DFT results

1. pristine TiN (100) facet, Si atom (bonded to 4 F, and to N of the surface) of intact adsorbed SiF4, coverage 0.86 per nm²: r2SCAN+rVV10 smallest bond length d(Si–F) 1.67 angstrom, longest Si–F bond length 1.68 angstrom, Si(adsorbate)-N(surface) bond distance 1.71 angstrom, vertical distance above the highest heavy atom of the adsorbate-free surface 1.7 angstrom
2. amorphous Al2O3 bearing 7.2 OH groups per square nanometer, Si atom (bonded to 4 F, and to O of the surface) of intact adsorbed SiF4, coverage 0.90 per nm²: r2SCAN+rVV10 (remark: one small patch, and a learned potential made the glass; the surface is metastable, as it has a lower form; a bond of the surface opens) smallest bond length d(Si–F) 1.60 angstrom, longest Si–F bond length 1.69 angstrom, Si(adsorbate)-O(surface) bond distance 1.75 angstrom, vertical distance above the highest heavy atom of the adsorbate-free surface 0.1 angstrom
3. Si(100)-(2×1), with one F on each dimer atom, surface Si atom (bonded to 2 F and 2 Si; 1.5 Å below the adsorbate-free surface's top heavy atom) beside intact adsorbed MoO2Cl2, coverage 0.85 per nm²: r2SCAN+rVV10 (remark: a bond of the surface opens) smallest bond length d(Si–F) 1.59 angstrom, longest Si–F bond length 1.60 angstrom, Si-Si bond length (min) 2.33 angstrom, largest bonded Si–Si distance 2.34 angstrom
4. clean (110) surface of molybdenum, Si atom (in F3Si; bonded to 3 F, and to Mo of the surface) of reacted SiF4 (split into F3Si (on Mo) and F (on Mo)), coverage 0.89 per nm²: r2SCAN+rVV10 (remark: other products may be lower) smallest bond length d(Si–F) 1.59 angstrom, longest Si–F bond length 1.66 angstrom, Si(adsorbate)-Mo(surface) bond distance 2.48 angstrom, vertical distance above the highest heavy atom of the adsorbate-free surface 2.2 angstrom